{"compound": "rhombohedral K3AuSe2", "space_group": "R-3c", "system": "neutral Se-on-Au antisite defect, 24 atoms per supercell, pure elements as reference", "method": "MACE-MPA-0 (machine-learned potential)", "formation energy [eV]": 0.2}
{"compound": "TiNb2WAl12", "space_group": "Cmm2", "system": "neutral Al vacancy (next to 8 Al, 3 Nb and 1 W), 48-atom cell, from the pure elements", "method": "PBEsol", "formation energy [eV]": 1.9}
{"compound": "hexagonal V2AlN", "space_group": "P6_3/mmc", "system": "neutral Al monovacancy, 32 atoms per supercell, pure elements as reference", "method": "HSE06", "remark": "doubtful: it includes the strain energy of another functional's geometry", "formation energy [eV]": 2.5}
{"compound": "triclinic ordered Sn0.8Ge0.2S0.9Se0.1", "space_group": "P1", "system": "neutral Sn-on-S antisite defect (site 5 of 9), 40 atoms per supercell, pure elements as reference", "method": "r²SCAN", "remark": "doubtful: it includes the strain energy of another functional's geometry", "formation energy [eV]": 2.1}
{"compound": "HfZrTi2N4", "space_group": "P4/mmm", "system": "neutral Hf vacancy, 32-atom cell, from the pure elements", "method": "PBEsol", "formation energy [eV]": 3.8}
{"compound": "tetragonal La5AgS8", "space_group": "I-4", "system": "neutral S monovacancy (site 2 of 2), 28 atoms per supercell, pure elements as reference", "method": "HSE06", "formation energy [eV]": 3.4}
{"compound": "ScRhIn5", "space_group": "P4/mmm", "system": "neutral Rh vacancy, 28-atom cell, from the pure elements", "method": "HSE06", "remark": "doubtful: it includes the strain energy of another functional's geometry", "formation energy [eV]": 2.1}
{"compound": "tetragonal Ba2MgAl7", "space_group": "P-4m2", "system": "neutral Al monovacancy (site 1 of 5), 30 atoms per supercell, pure elements as reference", "method": "r2SCAN-L", "remark": "doubtful: it includes the strain energy of another functional's geometry", "formation energy [eV]": 2.1}
{"compound": "β-KSiH3", "space_group": "Pnma", "system": "neutral Si vacancy, 40-atom cell, from the pure elements", "method": "r2SCAN+D4", "remark": "doubtful: it includes the strain energy of another functional's geometry", "formation energy [eV]": 1.2}
{"compound": "tetragonal ordered BaIn2Ge0.5Sn1.5", "space_group": "P-4m2", "system": "neutral In-on-Sn antisite defect (5-fold site), 30 atoms per supercell, pure elements as reference", "method": "rev-vdW-DF2", "remark": "doubtful: it includes the strain energy of another functional's geometry", "formation energy [eV]": -0.1}
{"compound": "monoclinic TaNbMoP3", "space_group": "Cm", "system": "neutral Ta-on-Mo antisite defect, 36 atoms per supercell, pure elements as reference", "method": "vdW-DF3-opt1", "remark": "doubtful: it includes the strain energy of another functional's geometry", "formation energy [eV]": -0.7}
{"compound": "tetragonal ordered ZrTiGe0.5Si0.5", "space_group": "P4mm", "system": "neutral interstitial Ar, 24 atoms per supercell, pure elements as reference", "method": "PET-OMAD-S (machine-learned potential)", "formation energy [eV]": 6.2}
{"compound": "hexagonal Sc2Zn3Al", "space_group": "P6_3/mmc", "system": "neutral Al-on-Sc antisite defect, 36 atoms per supercell, pure elements as reference", "method": "r2SCAN+D3(BJ)", "formation energy [eV]": 1.2}
{"compound": "Cd5Zn2S7", "space_group": "Cm", "system": "neutral Cd vacancy (site 3 of 5), 28-atom cell, from the pure elements", "method": "SCAN", "remark": "doubtful: it includes the strain energy of another functional's geometry", "formation energy [eV]": 4.4}
{"compound": "La2Pd6Zn", "space_group": "P-3m1", "system": "neutral La vacancy, 27-atom cell, from the pure elements", "method": "HSE06", "remark": "doubtful: it includes the strain energy of another functional's geometry", "formation energy [eV]": 5.4}
{"compound": "tetragonal Sc2PdAu", "space_group": "P4/mmm", "system": "neutral Au-on-Sc antisite defect, 32 atoms per supercell, pure elements as reference", "method": "PBEsol", "formation energy [eV]": 0.4}